Simulation summary

DFT-PBE gives Cd3Hg3Mg2Te8 (space group P222, #16) a ΔH_f of -0.4 eV atom⁻¹. DFT-PBE predicts that InBP2 (space group P3m1) has an average DOS within approximately ±0.2 eV of the Fermi level of 0.106 states/eV per atom. When NaNO2 (Imm2) is measured, the highest zone-centre phonon is 1320 cm⁻¹ (ferroelectric, 298 K, A1 internal mode nu1, only TO modes listed). DFT-PBE predicts that ferroelectric sodium nitrite (remark: without LO-TO splitting) has a top zone-centre optical mode of 1316 1/cm. DFT (LDA) predicts that CuGeIn2O6 (space group P-6m2, #187) (biaxial ε_∥ = +1.5%, (11-20) plane) has an out-of-plane strain normal to (11-20) of -1.995 %. DFT-r2SCAN gives Ge2In2STe4 (space group Cm, #8) (at 4 GPa) an average volume per atom of 26 Å³ per atom. Experimentally, TiN (Fm-3m) has a formation enthalpy of -80.5 kcal/mol (face-centred cubic). DFT-PBE predicts that delta-titanium mononitride has a ΔH_f of -1.8 eV atom⁻¹. DFT-r2SCAN gives BaGd (space group Pm-3m, #221) (biaxial ε_∥ = -2%, (001) plane) a net spin moment of 4.0 μB/atom. SevenNet-0 (machine-learned potential) gives K3NaO6Se2 (space group P-3, #147) (remark: without LO-TO splitting) a top zone-centre optical mode of 791 1/cm. rev-vdW-DF2 predicts that Ge4S2SeTe (space group Pm) has a calculated band gap of 0.6 eV. DFT (LDA) predicts that HgSb3 (space group Pm-3m) has an average volume per atom of 25 Å³ per atom. DFT-r2SCAN gives iron monoantimonide (space group Cmcm, #63) (biaxial ε_∥ = -2.4%, (001) plane) a calculated band gap of 0.0 eV. DFT-PBEsol predicts that Cd2Li (space group P6/mmm, #191) has an average DOS within approximately ±0.2 eV of the Fermi level of 0.289 states/eV per atom and a ⟨v_F⟩ of 10.41 10⁵ m/s.